compound & system & method & remark & result \\
\hline
CH3NC(CH2)NCH2 adsorbed on Si-terminated NiSi2(111) & - & rev-vdW-DF2 & - & sum of net atomic Bader charges over the adsorbate -1.86 e; Δφ on adsorption at 1.15 nm² per adsorbate -0.40 eV; ω_max of the adsorbate (harmonic) 3001 cm^-1 \\
O₂ on clean β-Ga₂O₃(010) & undissociated, 0.73 molecules/nm² & r2SCAN+rVV10 & the program warned about an electronic state; the gap nearly closes, so it's sensitive to the cell and method; the surface is metastable, as it has a lower form & adsorbate charge state from Bader charge analysis (net charge, electron gain negative) -0.67 e; ΔE_vac on adsorption 0.34 eV; adsorbate magnetic moment, Hirshfeld spin analysis, magnitude 0.96 Bohr magnetons \\
MoCl₅ on clean β-Mo₂N(001) & undissociated, 0.69 molecules/nm² & r2SCAN+rVV10 & the surface is metastable, as it has a lower form & adsorbate charge state from Bader charge analysis (net charge, electron gain negative) -1.51 e; work function change upon adsorption 1.30 eV; adsorbate magnetic moment, Hirshfeld spin analysis, magnitude 1.63 Bohr magnetons \\
1,2,4-triazole adsorbed on hydroxylated monoclinic HfO2(-111), with 2.3 terminal OH and 2.3 bridging OH per nm² & undissociated, 0.76 molecules/nm² & r2SCAN+rVV10 & - & adsorbate charge state from Bader charge analysis (net charge, electron gain negative) 0.04 e; ΔE_vac on adsorption -0.08 eV \\
acetic acid adsorbed on hydroxylated rutile SnO2(110), with 4.7 terminal OH and 4.7 bridging OH per nm² & undissociated, 0.78 molecules/nm² & r2SCAN+rVV10 & - & adsorbate charge state from Bader charge analysis (net charge, electron gain negative) -0.02 e; ΔE_vac on adsorption -0.30 eV \\
OH adsorbed on Al-terminated γ-TiAl(110) & - & rev-vdW-DF2 & - & sum of net atomic Bader charges over the adsorbate -0.97 e; Δφ on adsorption at 1.37 nm² per adsorbate -0.13 eV; ω_max of the adsorbate (harmonic) 3525 cm^-1 \\
CH3CNHCH2 adsorbed on Ru(0001) & - & rev-vdW-DF2 & - & sum of net atomic Bader charges over the adsorbate -0.39 e; Δφ on adsorption at 1.02 nm² per adsorbate -1.08 eV; ω_max of the adsorbate (harmonic) 3295 cm^-1 \\
HfCl4 adsorbed on β-Si3N4(0001) with 6.0 Si-H and 6.0 NH per nm² & coverage 0.67 per nm², intact & r2SCAN+rVV10 & - & adsorbate charge state from Bader charge analysis (net charge, electron gain negative) -0.05 e; ΔE_vac on adsorption 0.51 eV \\